Simulation summary

Q: What does HISS give for Zn2Cu (space group P4/nmm) (-3.6% biaxial strain in the (001) plane)?
A: The mean density of states in a window of roughly ±0.2 eV centred on E<sub>F</sub> is 0.181 states/eV per atom, the E<sub>strained</sub> − E<sub>unstrained</sub> is 5.773 meV atom⁻¹ and the average in-plane stress (σ<sub>xx</sub> + σ<sub>yy</sub>)/2 (tensile > 0) is -1.545 GPa.

Task: estimate the r²SCAN result for FeGe<sub>2</sub> (space group P4<sub>2</sub>/mnm) (remark: doubtful: the gap is so narrow that the bands may be inverted).
Answer: orientationally averaged effective hole mass (harmonic average) 0.220 m0

Q: What does rSCAN give for Te<sub>2</sub>Ti (space group Fd-3m) (remark: doubtful: it includes the strain energy of another functional's geometry)?
A: The E<sub>f</sub> is -0.8 eV per atom.
Measurements on Te2Ti (P-3m1) find a formation enthalpy of -50.9 kcal/mol.

Task: estimate the r²SCAN result for Br<sub>2</sub>Li<sub>4</sub>NNa (space group R-3m).
Answer: E<sub>f</sub> -1.1 eV per atom

Q: What does r2SCAN+rVV10 give for Ba<sub>2</sub>O<sub>6</sub>TaZr (space group Fm-3m)?
A: The cell volume per atom is 14 Å^3/atom.

Task: estimate the PET-OMAD-S (machine-learned potential) result for Cu<sub>7</sub>Si (space group Fm-3m) (-0.5% [110] uniaxial strain).
Answer: lowest zone-center optical phonon frequency (negative if imaginary) 88.20 cm-1

Q: What does HSE06 give for Cu<sub>2</sub>In<sub>3</sub>TiZr<sub>2</sub> (space group Amm2)?
A: The cell volume per atom is 19 Å^3/atom.

Q: What does PBEsol+DMFT give for MoNbSeTe<sub>3</sub> (space group P3m1) (+1.5% equibiaxial strain in (0001))?
A: The largest local d moment surviving at long times in the paramagnet is 0.327 μB, the maximum short-time (τ = 0) d-shell moment is 1.799 μB and the quasiparticle mass enhancement factor m*/m<sub>b</sub> is 1.203.